We ran PBEsol on r2SCAN+rVV10 geometries on the 16-formula-unit anatase TiO2 cell containing 1 Zn_Ti and 1 oxygen vacancy (V_O) (stress-free Pm cell, most stable ordering found, in the frame of the ideal anatase cell with a ≤ b) (remark: not checked against measurements) and found that its mean Born dynamical charge of titanium in the a direction is 6.45 e, its ⟨Z*bb⟩ of Ti is 6.01 e, its average dynamical effective charge of titanium in the c direction is 5.60 e, its mean Born dynamical charge of zinc in the a direction is 2.75 e, its ⟨Z*bb⟩ of Zn is 1.93 e and its average dynamical effective charge of zinc in the c direction is 2.84 e. We ran PBEsol on r2SCAN+rVV10 geometries on perovskite SrTiO3 with 1 Mg for Ti and 2 Nb for Ti in 4 formula units (lowest arrangement found, stress-free, space group P1, pseudocubic axes a ≤ b ≤ c) (remark: not checked against measurements) and found that its mean Born dynamical charge of titanium in the a direction is 6.90 e, its ⟨Z*bb⟩ of Ti is 6.76 e, its average dynamical effective charge of titanium in the c direction is 6.70 e, its mean Born dynamical charge of magnesium in the a direction is 2.73 e, its ⟨Z*bb⟩ of Mg is 2.68 e and its average dynamical effective charge of magnesium in the c direction is 2.68 e. When the 8-formula-unit SrTiO3 perovskite supercell with 7 Zr substituted for Ti (one quasirandom cell at its zero-stress lattice parameters, P-1 space group, pseudocubic axes ordered a ≤ b ≤ c) is calculated with PBEsol on r2SCAN+rVV10 geometries (remark: not checked against measurements), the mean Born dynamical charge of titanium in the a direction is 6.41 e, the ⟨Z*bb⟩ of Ti is 6.32 e, the average dynamical effective charge of titanium in the c direction is 6.43 e, the mean Born dynamical charge of oxygen in the a direction is -2.85 e, the ⟨Z*bb⟩ of O is -2.86 e and the average dynamical effective charge of oxygen in the c direction is -2.87 e. When rutile TiO2 ((001) film strained 50% of the way to the lattice of IrO2, space group P42/mnm, the ideal rutile cell's axes a ≤ b) is calculated with PBEsol on r2SCAN+rVV10 geometries (remark: not checked against measurements), the mean Born dynamical charge of titanium in the a direction is 6.43 e, the ⟨Z*bb⟩ of Ti is 6.43 e, the average dynamical effective charge of titanium in the c direction is 7.58 e, the mean Born dynamical charge of oxygen in the a direction is -3.21 e, the ⟨Z*bb⟩ of O is -3.21 e and the average dynamical effective charge of oxygen in the c direction is -3.79 e. We ran PBEsol on r2SCAN+rVV10 geometries on an anatase cell of 8 TiO2 units with 1 La and 1 Sb occupying Ti positions (most stable of the configurations tested, unstressed, P1 space group, axes in the ideal anatase setting with a ≤ b) (remark: not checked against measurements) and found that its mean Born dynamical charge of titanium in the a direction is 5.85 e, its ⟨Z*bb⟩ of Ti is 5.80 e, its average dynamical effective charge of titanium in the c direction is 5.05 e, its mean Born dynamical charge of lanthanum in the a direction is 4.19 e, its ⟨Z*bb⟩ of La is 4.13 e and its average dynamical effective charge of lanthanum in the c direction is 4.98 e. We ran PBEsol on r2SCAN+rVV10 geometries on a coherent, periodic (111) multilayer of perovskite-phase SrTiO3 and CaZrO3 (3 and 1 cation planes in turn, stress-free, space group R3, pseudocubic axes a ≤ b ≤ c) (remark: not checked against measurements) and found that its mean Born dynamical charge of titanium in the a direction is 6.53 e, its ⟨Z*bb⟩ of Ti is 6.53 e, its average dynamical effective charge of titanium in the c direction is 6.54 e, its mean Born dynamical charge of zirconium in the a direction is 6.47 e, its ⟨Z*bb⟩ of Zr is 6.47 e and its average dynamical effective charge of zirconium in the c direction is 6.48 e. When rutile TiO2 with 1 In for Ti and 1 V for Ti in 8 formula units (lowest arrangement found, stress-free, space group P1, the ideal rutile cell's axes a ≤ b) is calculated with PBEsol on r2SCAN+rVV10 geometries (remark: not checked against measurements), the mean Born dynamical charge of titanium in the a direction is 5.57 e, the ⟨Z*bb⟩ of Ti is 5.67 e, the average dynamical effective charge of titanium in the c direction is 7.04 e, the mean Born dynamical charge of vanadium in the a direction is 6.21 e, the ⟨Z*bb⟩ of V is 4.89 e and the average dynamical effective charge of vanadium in the c direction is 6.46 e. We ran PBEsol on r2SCAN+rVV10 geometries on an anatase cell of 8 TiO2 units with 1 Ca and 2 Ta occupying Ti positions (most stable of the configurations tested, unstressed, P1 space group, axes in the ideal anatase setting with a ≤ b) (remark: not checked against measurements) and found that its mean Born dynamical charge of titanium in the a direction is 6.04 e, its ⟨Z*bb⟩ of Ti is 6.01 e, its average dynamical effective charge of titanium in the c direction is 5.25 e, its mean Born dynamical charge of tantalum in the a direction is 7.88 e, its ⟨Z*bb⟩ of Ta is 7.28 e and its average dynamical effective charge of tantalum in the c direction is 6.57 e. We ran PBEsol on r2SCAN+rVV10 geometries on TiO2 (anatase) ((001) film clamped to the lattice of CaRuO3, space group I41/amd, the ideal anatase cell's axes a ≤ b) (remark: not checked against measurements) and found that its mean Born dynamical charge of titanium in the a direction is 6.53 e, its ⟨Z*bb⟩ of Ti is 6.53 e, its average dynamical effective charge of titanium in the c direction is 5.82 e, its mean Born dynamical charge of oxygen in the a direction is -3.26 e, its ⟨Z*bb⟩ of O is -3.26 e and its average dynamical effective charge of oxygen in the c direction is -2.91 e. We ran PBEsol on r2SCAN+rVV10 geometries on the 8-formula-unit SrTiO3 perovskite supercell with 6 Zr substituted for Ti (SQS, no configurational averaging, zero stress, space group: P21, pseudocubic axes: a ≤ b ≤ c) (remark: not checked against measurements) and found that its mean Born dynamical charge of titanium in the a direction is 6.13 e, its ⟨Z*bb⟩ of Ti is 6.19 e, its average dynamical effective charge of titanium in the c direction is 5.48 e, its mean Born dynamical charge of oxygen in the a direction is -2.88 e, its ⟨Z*bb⟩ of O is -2.89 e and its average dynamical effective charge of oxygen in the c direction is -2.77 e. We ran PBEsol on r2SCAN+rVV10 geometries on Ruddlesden-Popper Sr2TiO4 with 2 Al for Ti and 1 O vacancy in 4 formula units (lowest arrangement found, stress-free, space group Cmmm, the ideal Ruddlesden-Popper cell's axes a ≤ b) (remark: not checked against measurements) and found that its mean Born dynamical charge of titanium in the a direction is 7.10 e, its ⟨Z*bb⟩ of Ti is 7.09 e, its average dynamical effective charge of titanium in the c direction is 4.58 e, its mean Born dynamical charge of oxygen in the a direction is -2.61 e, its ⟨Z*bb⟩ of O is -2.53 e and its average dynamical effective charge of oxygen in the c direction is -2.40 e. When a rutile cell of 8 TiO2 formula units in which 1 Zn and 1 W occupy Ti sites (lowest in energy of the arrangements tried, relaxed to σij = 0, Cm space group, indexed on the ideal rutile cell with a ≤ b) is calculated with PBEsol on r2SCAN+rVV10 geometries (remark: not checked against measurements; functionals give different space groups), the mean Born dynamical charge of titanium in the a direction is 6.01 e, the ⟨Z*bb⟩ of Ti is 6.01 e, the average dynamical effective charge of titanium in the c direction is 6.77 e, the mean Born dynamical charge of tungsten in the a direction is 8.43 e, the ⟨Z*bb⟩ of W is 8.43 e and the average dynamical effective charge of tungsten in the c direction is 7.60 e. When rutile TiO2 with 1 Ti replaced by Sr and 2 O by F in a supercell of 8 formula units (minimum-energy arrangement among those tried, cell and ions relaxed to zero stress, Imm2, a ≤ b along the undistorted rutile axes) is calculated with PBEsol on r2SCAN+rVV10 geometries (remark: not checked against measurements), the mean Born dynamical charge of titanium in the a direction is 5.35 e, the ⟨Z*bb⟩ of Ti is 5.35 e, the average dynamical effective charge of titanium in the c direction is 6.00 e, the mean Born dynamical charge of strontium in the a direction is 2.62 e, the ⟨Z*bb⟩ of Sr is 2.62 e and the average dynamical effective charge of strontium in the c direction is 2.77 e. We ran PBEsol on r2SCAN+rVV10 geometries on perovskite CaTiO3 with 1 Ca replaced by La and 1 O by N in a supercell of 8 formula units (stress-free P1 cell, most stable ordering found, pseudocubic frame with a ≤ b ≤ c) (remark: not checked against measurements) and found that its mean Born dynamical charge of titanium in the a direction is 6.74 e, its ⟨Z*bb⟩ of Ti is 6.69 e, its average dynamical effective charge of titanium in the c direction is 6.96 e, its mean Born dynamical charge of oxygen in the a direction is -3.17 e, its ⟨Z*bb⟩ of O is -3.17 e and its average dynamical effective charge of oxygen in the c direction is -3.05 e. We ran PBEsol on r2SCAN+rVV10 geometries on a rutile cell of 8 TiO2 formula units in which 1 Sc and 1 Sb occupy Ti sites (minimum-energy configuration among those sampled, fully optimized, C2/m symmetry, axes as in undistorted rutile, ordered a ≤ b) (remark: not checked against measurements) and found that its mean Born dynamical charge of titanium in the a direction is 5.95 e, its ⟨Z*bb⟩ of Ti is 5.95 e, its average dynamical effective charge of titanium in the c direction is 6.87 e, its mean Born dynamical charge of antimony in the a direction is 5.56 e, its ⟨Z*bb⟩ of Sb is 5.56 e and its average dynamical effective charge of antimony in the c direction is 5.47 e. When TiO2 (rutile phase, 8-f.u. supercell, 1 Ti replaced with Zr) ((101) epi layer, fully strained to MoO2, sp. gr. P1, a, b, c directions of the ideal rutile cell) is calculated with PBEsol on r2SCAN+rVV10 geometries (remark: not checked against measurements; for one orientation of the dopants), the mean Born dynamical charge of titanium in the a direction is 5.31 e, the ⟨Z*bb⟩ of Ti is 5.60 e, the average dynamical effective charge of titanium in the c direction is 7.29 e, the mean Born dynamical charge of zirconium in the a direction is 5.53 e, the ⟨Z*bb⟩ of Zr is 5.98 e and the average dynamical effective charge of zirconium in the c direction is 7.22 e.